Simulation summary

1. O_i near the SiO₂/Si(001) interface, biaxially compressed by 1.5%, distance to interface 1 = 1.8 Å, in a-SiO₂, CN(Si) = 2 at q = -1, CN(Si) = 2 at q = -2: TASK (remark: one site in one model; shallow levels aren't counted; its rebonding leaves an atom further out short of a bond; the defect moves or rebonds away from this site; a lower state of another sort isn't counted) charge state stable for all Fermi levels in the Si band gap -1 e